Computed values

IrCl(CO)₃* → Ir(CO)₃* + Cl* on Ir(111) precovered with 5.8 CO/nm², lateral cell area: 1.03 nm² | rev-vdW-DF2 (remark: the layer rearranges into a higher form than its reference, and a lower one may exist) | TS Ir···Cl distance (bond cleavage): 3.02 angstrom | modulus of the imaginary harmonic frequency of the transition structure on a rigid slab: 30 cm^-1 | net charge on the adsorbate at the saddle point (Bader partitioning): -0.26 e | ΔZPE‡ (forward): 0.01 eV